Computed values

formula & case & theory & shortest Ir_ads–Ir_surf distance [Å] \\
\hline
Ir* on Ir(111) in the presence of 3.9 preadsorbed I* per nm² & 1.03 nm² cell & rev-vdW-DF2 & 2.50 \\